{"formula": "the reaction COOH* → CO* + OH* on Mo(321)", "xc": "harmonic transition-state theory on rev-vdW-DF2", "remark": "this method missed its lab check on barriers", "200 °C forward rate constant, log10(k/s⁻¹)": 8.5, "300 °C forward rate constant, log10(k/s⁻¹)": 9.3, "400 °C forward rate constant, log10(k/s⁻¹)": 9.9, "log10 of the backward rate constant in site⁻¹ s⁻¹ at 300 °C and unit coverages": -6.3}
{"formula": "Si(100)-(2×1), with one H on each dimer atom", "case": "etch step (*Si)2(*SiH)SiH + I(g) → (*Si)2(*SiH)Si• + HI(g) (I• taking H), 1.18 nm² cell", "xc": "rev-vdW-DF2//r²SCAN+rVV10", "remark": "r2SCAN+rVV10 missed its lab check on barriers; a lower path may exist; semilocal DFT tends to lower or remove radicals' barriers; the products lie above the transition state; the saddle covers only part of the step; without the halogen atom's spin-orbit coupling", "energy of the transition state with respect to the infinitely separated reactants [eV]": -0.62}
{"formula": "bare Ru(0001)", "case": "inhibitor layer of acetone (bound by acetone → C3H5O* + ½ H2), 1.57 nm² cell", "xc": "rev-vdW-DF2//r²SCAN+rVV10", "remark": "r2SCAN+rVV10 missed its lab check on layers' densities and losses", "saturation density of molecules, until sites are exhausted or further molecules bind over 1.0 eV more weakly than the first [molecules per nm²]": 4.4}
{"formula": "the reaction CH3C(CH)CH2* → CH3C(C)CH2* + H* on Al-terminated RuAl(100)", "xc": "rev-vdW-DF2", "remark": "not checked against measurements", "reaction energy relative to isolated adsorbed species, without coadsorbate interactions [eV]": 0.49}
{"formula": "one In atom on free-standing monolayer h-BN with a four-atom hole (one N and its three neighbours) whose 6 rim atoms are replaced by O", "xc": "rev-vdW-DF2 on r²SCAN+rVV10 geometries", "remark": "not checked against measurements", "out-of-plane migration barrier through the layer from the landing site [eV]": 0.97}
{"formula": "amorphous In-Ga oxide (In:Ga = 2:1)", "case": "O atom (bonded to 3 In and 1 Ga; 3.95 Å from the defect) at an O vacancy (charge +2; the missing O was bonded to 2 In and 2 Ga; nearest metals Ga at 2.2 Å, In at 2.6 Å, In at 2.7 Å, Ga at 2.7 Å and Ga at 3.4 Å)", "xc": "LAK on r²SCAN geometries", "remark": "such values missed their lab check; a learned potential made the glass", "C_Q(¹⁷O) [MHz]": -2.55}
{"formula": "isolated neutral V–Y atom pair", "case": "lowest-energy electronic solution found, vs. two non-interacting atoms", "xc": "scalar-relativistic PBE0", "remark": "not checked against measurements", "interaction energy at a separation of 0.6 Å [eV]": 867.8, "interaction energy at a separation of 0.7 Å [eV]": 517.4, "interaction energy at a separation of 0.8 Å [eV]": 308.1, "interaction energy at a separation of 0.9 Å [eV]": 185.8, "interaction energy at a separation of 1 Å [eV]": 116.5, "interaction energy at a separation of 1.1 Å [eV]": 72.65}
{"formula": "gas-phase reaction V(NtBu)(OMe)3 → V(NtBu)(OMe)2 + OMe", "xc": "ωB97M-V//PBE0-D3(BJ)", "remark": "not checked against measurements; unsure, as CCSD(T) disagrees", "BDE at 298 K [kJ mol⁻¹]": 325.0, "Gibbs free energy of reaction at 298 K and 1 bar [kJ mol⁻¹]": 273, "Gibbs free energy of reaction at 500 K and 1 bar [kJ mol⁻¹]": 236, "Gibbs free energy of reaction at 700 K and 1 bar [kJ mol⁻¹]": 199}